First-principles data

We ran HSE06 on AgCu2TaS4 (space group P-42m) and found that its lowest antisite pair formation energy is 0.28 eV. We ran r²SCAN on inverse perovskite La₃SnN and found that its lowest antisite pair formation energy is 4.51 eV.